Computed values

fluorite-type In2Pt, Pd_In center, 1 in 16 by r2SCAN → lattice constant a 6.384 Å, ⟨d⟩ from the doped site to its 4 NNs 2.781 Å, atomic volume change ΔΩ/Ω0 -1.239 %